Ge (space group No. 227), In substituting for Ge at the (111) coherent twin boundary, net charge -1 e by r2SCAN (VASP) (remark: not checked against measurements) → segregation energy at the site closest to the fault plane (negative = bound) -0.025 eV
SiC (space group No. 186), Sn substituting for Si at the (0001) stacking fault, (4,1) in Zhdanov notation,, 4H stacking, Zhdanov indices ordered towards the Si face, total charge 0 e by HSE06 on r2SCAN geometries (VASP) (remark: not checked against measurements) → E_seg (site nearest the SF plane vs. bulk h site, negative = bound) 0.043 eV, segregation energy at the most stable site near the fault (relative to the bulk hexagonal site, negative if bound) 0.000 eV
Co/Si-terminated CoSi(100) with one Co atom 3.0 Å below the surface replaced by Sn by rev-vdW-DF2 (remark: this method missed its lab check on pure metals; metastable, as a structure with a displaced host atom lies over 1 eV lower) → segregation energy relative to the equivalent site 4.3 Å below the surface (negative if this site is favored) -0.80 eV
aluminum nitride (AlN) (space group No. 186), Zn replacing Al at the I2 fault, (0001) plane,, net charge -1 e by HSE06 on r2SCAN geometries (remark: not checked against measurements) → dopant segregation energy at the site closest to the fault plane, taken from the side of the polar fault with the lower dopant energy, negative values meaning segregation is favored 0.156 eV, dopant segregation energy at the most favorable site near the fault, taken from the side of the polar fault with the lower dopant energy, negative values meaning segregation is favored -0.016 eV
Rh (space group No. 225), Ti substituting for Rh at the (111) coherent twin boundary by PBEsol on r2SCAN geometries (remark: not checked against measurements) → segregation energy at the site closest to the fault plane (negative = bound) -0.068 eV, ΔE_seg (most favorable site near the fault, negative = segregation favored) -0.112 eV
Ru (space group Fm-3m), Mo on Ru's site at the intrinsic stacking fault on (111) by RPBE on rescaled r2SCAN geometries (VASP) (remark: not checked against measurements) → segregation energy at the site closest to the fault plane (negative = bound) -0.016 eV, ΔE_seg (most favorable site near the fault, negative = segregation favored) -0.012 eV
zinc oxide (ZnO) (space group No. 186), Zn-site Na at the (11-20) prism-plane stacking fault, 1/2[1-101] translation, in the -1 charge state by PBEsol on r2SCAN geometries (remark: not checked against measurements) → segregation energy at the site closest to the fault plane (negative = bound) -0.131 eV
tungsten silicide (WSi2) (space group No. 139), O replacing Si at a stacking fault with (110) fault plane, fault vector 1/4[1-11] by PBEsol on r2SCAN geometries (remark: not checked against measurements; the reference site may not be converged; a lower structure may be missing) → segregation energy at the site closest to the fault plane (negative = bound) -0.548 eV
indium arsenide (InAs) (space group No. 216), Ca substituting for In at the (111) coherent twin boundary, twinned by rotation, not reflection, net charge -1 by r²SCAN (remark: not checked against measurements) → dopant segregation energy at the site closest to the fault plane, taken from the side of the polar fault with the lower dopant energy, negative values meaning segregation is favored -0.045 eV
Ti (space group No. 194), Ti-site V at the energy barrier top for 1/3[-12-10] shear on (10-10) by r²SCAN (remark: not checked against measurements; an electronic state is unsure; this method probably overstates the magnetism) → segregation energy at the site closest to the fault plane (negative = bound) -0.317 eV
BN (space group No. 216), Sb substituting for B at an intrinsic stacking fault (ISF) on (111), net charge 0 e by PBEsol on r2SCAN geometries (remark: not checked against measurements) → segregation energy at the site closest to the fault plane (negative = bound) -0.693 eV
Al (space group No. 225), antimony on the aluminum sublattice at the γus configuration for (111) slip by 1/6[11-2] by PBEsol on r2SCAN geometries (remark: not checked against measurements) → segregation energy at the site closest to the fault plane (negative = bound) -0.182 eV
indium phosphide (InP) (space group No. 216), Cd substituting for In at the (111) coherent twin boundary, twinned by rotation, not reflection, net charge -1 by PBEsol on rescaled r2SCAN geometries (VASP) (remark: not checked against measurements; uncertain by about 0.005 eV from the potential step across the fault) → dopant segregation energy at the site closest to the fault plane, taken from the side of the polar fault with the lower dopant energy, negative values meaning segregation is favored 0.007 eV, dopant segregation energy at the most favorable site near the fault, taken from the side of the polar fault with the lower dopant energy, negative values meaning segregation is favored 0.000 eV
gallium phosphide (GaP) (space group No. 216), Ge_Ga at the (110) APB, with an in-plane translation away from the ideal structure, q = +1 by PBEsol on r2SCAN geometries (remark: not checked against measurements; the reference site may not be converged) → segregation energy at the site closest to the fault plane (negative = bound) -0.349 eV
Cu (space group Fm-3m), As on Cu's site at the coherent twin boundary on (111) by PBEsol on r2SCAN geometries (remark: not checked against measurements) → segregation energy at the site closest to the fault plane (negative = bound) -0.076 eV
Si (space group No. 227), Sb substituting for Si at an intrinsic stacking fault (ISF) on (111), net charge +1 e by r2SCAN (VASP) (remark: not checked against measurements; may be wrong, to judge by measurements) → segregation energy at the site closest to the fault plane (negative = bound) -0.050 eV
Ag (space group Fm-3m), interstitial B at the intrinsic stacking fault on (111) by PBEsol on rescaled r2SCAN geometries (VASP) (remark: not checked against measurements) → segregation energy for the most stable site in the planar fault, with negative values meaning binding -0.158 eV
gallium nitride (GaN) (space group No. 186), Cd_Ga at the (0001) extrinsic stacking fault, net charge -1 e by r²SCAN (remark: not checked against measurements) → dopant segregation energy at the site closest to the fault plane, taken from the side of the polar fault with the lower dopant energy, negative values meaning segregation is favored 0.191 eV, dopant segregation energy at the most favorable site near the fault, taken from the side of the polar fault with the lower dopant energy, negative values meaning segregation is favored 0.023 eV
P in place of one Nb atom 0.7 Å below the Si-terminated NbSi2(10-12) surface, P relaxes off the site by BEEF-vdW on rescaled rev-vdW-DF2 geometries (remark: the same calculation in rev-vdW-DF2 missed its lab check on pure metals; reference state: metastable, as a structure with a displaced host atom lies lower) → segregation energy relative to the equivalent site 4.1 Å below the surface (negative if this site is favored) -2.23 eV
molybdenum silicide (MoSi2) (space group No. 139), Ni replacing Mo at a stacking fault with (110) fault plane, fault vector 1/4[1-11] by PBEsol on r2SCAN geometries (remark: not checked against measurements) → segregation energy at the site closest to the fault plane (negative = bound) 0.531 eV, ΔE_seg (most favorable site near the fault, negative = segregation favored) -0.159 eV
Ru substituting for one Si atom at a depth of 1.5 Å in Si-terminated IrSi(011), lattice parameters b < a < c by RPBE on rescaled rev-vdW-DF2 geometries (remark: the same calculation in rev-vdW-DF2 missed its lab check on pure metals; a whole plane shifted sideways, so it may depend on the slab's size; reference state: a whole plane shifted sideways, so it may depend on the slab's size) → segregation energy relative to the equivalent site 4.5 Å below the surface (negative if this site is favored) -0.35 eV
cadmium telluride (CdTe) (space group No. 216), Mn substituting for Cd at the (111) coherent twin boundary, twinned by rotation, not reflection, net charge 0 by HSE06 on r2SCAN geometries (remark: not checked against measurements) → segregation energy at the site closest to the fault plane (negative = bound) -0.001 eV
Mo (space group No. 229), silicon on the molybdenum sublattice at the γus configuration for (110) slip by 1/2[1-11] by RPBE on r2SCAN geometries (remark: not checked against measurements) → segregation energy at the site closest to the fault plane (negative = bound) -0.591 eV
Ir (space group No. 225), gold on the iridium sublattice at the γus configuration for (111) slip by 1/6[11-2] by RPBE on r2SCAN geometries (remark: not checked against measurements) → segregation energy at the site closest to the fault plane (negative = bound) -0.303 eV
one oxygen atom substituting for nickel in the uppermost plane of the nickel-terminated (100) face of delta-Ni2Si, c > a > b cell setting, O does not stay on the site when relaxed by RPBE on rescaled rev-vdW-DF2 geometries (remark: the same calculation in rev-vdW-DF2 missed its lab check on pure metals) → segregation energy relative to the equivalent site 4.4 Å below the surface (negative if this site is favored) -2.16 eV
gallium arsenide (GaAs) (space group No. 216), Bi_As at the (110) APB, with an in-plane translation away from the ideal structure, q = 0 by r2SCAN (VASP) (remark: not checked against measurements; the reference site may not be converged) → segregation energy at the site closest to the fault plane (negative = bound) -0.289 eV
RhAl intermetallic (space group No. 221), Mo_Al at the (110) APB, shift vector 1/2[1-11], laterally offset from the ideal fault structure by RPBE on r2SCAN geometries (remark: not checked against measurements; the guest's magnetic state differs between sites) → segregation energy at the site closest to the fault plane (negative = bound) -1.013 eV
Ni/Si-terminated NiSi(111) with one Ni atom 1.7 Å below the surface replaced by As, lattice parameters b < a < c by r2SCAN+rVV10 on rescaled rev-vdW-DF2 geometries (remark: the same calculation in rev-vdW-DF2 missed its lab check on pure metals; metastable, as the impurity lies over 1 eV lower away from the site; reference state: metastable, as a structure with a displaced host atom lies over 1 eV lower) → segregation energy relative to the equivalent site 4.0 Å below the surface (negative if this site is favored) -0.77 eV
Zr (space group No. 194), interstitial oxygen atom at an I₂-type stacking fault on (0001) by RPBE on r2SCAN geometries (remark: not checked against measurements) → segregation energy for the most stable site in the planar fault, with negative values meaning binding -0.034 eV
InN (space group P63mc), As on N's site at the I1 stacking fault on (0001), charge 0 by r²SCAN (remark: not checked against measurements) → segregation energy at the site closest to the fault plane (negative = bound) -0.086 eV, Δγ per 1% of sites (dilute random solution estimate) -1.0 mJ/m²
GaSb (space group F-43m), Sb on Ga's site at the coherent twin boundary on (111), a rotation twin, charge 0 by HSE06 on r2SCAN geometries (remark: not checked against measurements) → segregation energy at the site closest to the fault plane (negative = bound) -0.067 eV, ΔE_seg (most favorable site near the fault, negative = segregation favored) -0.144 eV
Cl substituting for one Si atom at a depth of 2.1 Å in Sc-terminated ScSi(010), axes c < a < b by BEEF-vdW on rescaled rev-vdW-DF2 geometries (remark: the same calculation in rev-vdW-DF2 missed its lab check on pure metals; run without spin, though it may be magnetic; reference state: run without spin, though it may be magnetic) → segregation energy relative to the equivalent site 5.4 Å below the surface (negative if this site is favored) -0.30 eV